DFT results

With r²SCAN, we obtain for the (101) surface of LaNiCuSn2 (P4/nmm) (no spin) a work function Φ of 3.26 eV.

Calculations on tetragonal MgCd2ZnSe4 (I-4) with strained cells' levels (r²SCAN, without spin-orbit coupling) yield a conduction-band deformation potential of 4.2 eV.

With r²SCAN, we obtain for the (012) surface of perovskite LuGaO3 (Pnma) a specific surface energy of 1.60 J m-2.

With r²SCAN, we obtain for monoclinic Pd5Se2 (C2/c) a bulk modulus B_0 of 128 GPa.